Crystal; Symmetry; Case; Method; Remark; Result; lab value
Si5GeN8; Cc; -; AM05; -; hole effective mass m_h* harmonically averaged over directions 1.420 m_e; -
SnPbO3; Amm2; -3.6% biaxial strain in the (001) plane, other dimensions held; GLLB-SC; -; hole effective mass m_h* harmonically averaged over directions 0.698 m_e; -
In2AlN3; Cmc21; +1.5% biaxial strain in the (100) plane; GGA-PBEsol; -; "hole effective mass m_h* harmonically averaged over directions 0.226 m_e; energy relative to the unstrained structure 5.283 meV/atom; average in-plane normal stress (+ tensile, − compressive) 4.341 GPa"; -
PtP₂SnSe₆; C2, No. 5; +0.5% uniaxial strain along [001]; rev-vdW-DF2; -; "hole effective mass m_h* harmonically averaged over directions 2.058 m_e; energy relative to the unstrained structure 0.032 meV/atom; σ_uniaxial (tensile > 0) 0.124 GPa"; -
Ge₂Y₂Te₅; P3̄m1, No. 164; -; RPBE; -; hole effective mass m_h* harmonically averaged over directions 0.496 m_e; -
RuO4; C2/c; -0.8% uniaxial strain along [001]; rev-vdW-DF2; doubtful; hole effective mass m_h* harmonically averaged over directions 2.773 m_e; -
TaNbO₅; Cm, No. 8; -; GGA-PBE; doubtful: it relaxed to a cell whose proportions differ from the given one's by over 8%; hole effective mass m_h* harmonically averaged over directions 1.272 m_e; -
SnWO₅; Pmc2₁, No. 26; -1% uniaxial strain along [001]; r²SCAN+SOC; doubtful; hole effective mass m_h* harmonically averaged over directions 4.537 m_e; -
hexagonal Y₂O₃; P3̄m1, No. 164; -; GGA-PBEsol; -; hole effective mass m_h* harmonically averaged over directions 0.870 m_e; -
B-Ta₂O₅; C2/c, No. 15; +2.25% biaxial strain in the (010) plane; optB88-vdW; -; hole effective mass m_h* harmonically averaged over directions 2.360 m_e; -
Zn2SeTe; P3m1; -3.6% uniaxial strain along [0001], other dimensions held; PBE+D3(BJ); -; hole effective mass m_h* harmonically averaged over directions 0.284 m_e; -
CuScF₄; R3̄m, No. 166; -; r2SCAN meta-GGA; doubtful; hole effective mass m_h* harmonically averaged over directions 5.449 m_e; -
Sc₂InGaSe₆; R3, No. 146; -; DFT-LDA; -; hole effective mass m_h* harmonically averaged over directions 0.799 m_e; -
rutile-type ZrO₂; P4₂/mnm, No. 136; -; GGA-PBEsol; -; hole effective mass m_h* harmonically averaged over directions 1.943 m_e; -
Al₂AsSb; R3m, No. 160; -; GGA-PBE; -; hole effective mass m_h* harmonically averaged over directions 0.178 m_e; -
tetragonal GeS2; I-42d; -; GGA-PBEsol; -; hole effective mass m_h* harmonically averaged over directions 0.573 m_e; -
Ca₄CCl₄; I4/mmm, No. 139; -; r2SCAN meta-GGA; doubtful; hole effective mass m_h* harmonically averaged over directions 0.520 m_e; -
Ba₂LaNbS₆; C2/m, No. 12; -; GGA-PBE; -; hole effective mass m_h* harmonically averaged over directions 1.436 m_e; -
wurtzite GaP; -; +1.5% uniaxial strain along [1-100]; PW91; -; hole effective mass m_h* harmonically averaged over directions 0.263 m_e; unstrained GaP (F-43m): hole mass 0.67 m_e (300 K)
GaAl₃As₄; Pm, No. 6; +0.75% shear strain between [001] and [100]; PBEsol+D3(BJ); -; hole effective mass m_h* harmonically averaged over directions 0.205 m_e; -
Ca₂ZnO₃; P6̄m2, No. 187; -; optB86b-vdW; -; hole effective mass m_h* harmonically averaged over directions 1.920 m_e; -
In₃AlSb₄; Pm, No. 6; -; r2SCAN meta-GGA; -; hole effective mass m_h* harmonically averaged over directions 0.083 m_e; -
GeSi₇; R3m, No. 160; +1.6% biaxial strain in the (0001) plane; revTPSS; -; hole effective mass m_h* harmonically averaged over directions 0.218 m_e; -
Ag₂PbAsI; P3m1, No. 156; -; GGA-PBEsol; -; "hole effective mass m_h* harmonically averaged over directions 0.244 m_e; G_VRH 13.58 GPa; polycrystalline Young's modulus (Hill) 36.63 GPa; second-order elastic constant C11 65.98 GPa; second-order elastic constant C12 32.27 GPa"; -